Calculated properties

When the Ga_B defect (3-fold site) in hexagonal B3Ru2 (space group P6_3/mmc, No. 194) (with 16.7% gallium) is calculated with r2SCAN meta-GGA, the cell length a is 2.963 Å, the lattice constant c is 13.53 Å, the ⟨d_NN⟩ (dopant site, 3-fold coordination) is 2.222 Å and the relative change in mean atomic volume is 10.01 %.

When the (1 0 0) surface of tetragonal CdO5Zn4 (space group I-4, No. 82) (3.7 Å thick film) is calculated with optPBE-vdW, the CBM depth below vacuum is 5.12 eV.

We ran MS-B86bl on the (11-20) surface of hexagonal CMo2Si (space group P-6m2, No. 187) (7.4 Å thick film) and found that its electronic density of states near the Fermi level (within about 0.2 eV) is 0.549 states/eV per atom.

When the (1 1 0) surface of tetragonal HfMgZnZr (space group P4mm, No. 99) (4.4 Å thick film) is calculated with EV93, the work function Φ is 3.24 eV.

When the (0001) surface of rhombohedral As8Pd3Rh (space group R-3, No. 148) (10.4 Å thick film) is calculated with DFT-LDA (remark: doubtful: the cells may differ in a second way, such as a distortion that only some of them made, so their differences needn't come from the stated change), the electronic density of states near the Fermi level (within about 0.2 eV) is 0.478 states/eV per atom.

When the (11-20) surface of rhombohedral CuPd (space group R-3m, No. 166) (9.4 Å thick film) is calculated with DFT (PBEsol) (remark: doubtful), the electronic density of states near the Fermi level (within about 0.2 eV) is 0.507 states/eV per atom.

When tetragonal AlGe4Hf2 (space group P-4m2, No. 115) is calculated with PET-OMat-S (machine-learned potential), the formation energy is -0.31 eV/atom.

We ran optB88-vdW on hexagonal AlAu (space group P-6m2, No. 187) and found that its electronic density of states near the Fermi level (within about 0.4 eV) is 0.276 states/eV per atom.

We ran HSE03 on the (10-10) surface of rhombohedral RuTi4 (space group R-3m, No. 166) (7.7 Å thick film) and found that its work function Φ is 3.45 eV.

When the (11-20) surface of hexagonal BrCs (space group P6_3/mmc, No. 194) (12.4 Å thick film) is calculated with r2SCAN meta-GGA, the E_surf is 0.18 J/m².

When the In_Zn defect (site 1 of 2) in rhombohedral Mg4O7Zn3 (space group R-3m, No. 166) (with 16.7% indium) is calculated with r2SCAN meta-GGA (remark: doubtful), the cell spin magnetic moment is 0.156 μ_B and the maximum local spin moment is 0.045 μ_B.

We ran HSE12s on the (0 0 1) surface of orthorhombic La2Mg (space group Cmcm, No. 63) (11.4 Å thick film) (remark: doubtful: the cells may differ in a second way, such as a distortion that only some of them made, so their differences needn't come from the stated change) and found that its work function Φ is 3.14 eV.